hexagonal vanadium diboride (under +3% shear between [0001] and [1-100]) was studied in PET-MAD-S 1.6 (machine-learned potential), where its E_strained − E_unstrained equals 4.550 meV/atom and its shearing stress equals 6.417 GPa.